{"formula": "AlAs", "case": "(110) film, about 12 Å thick, with P for the outermost As", "xc": "DFT-LDA", "electron affinity [eV]": 4.58}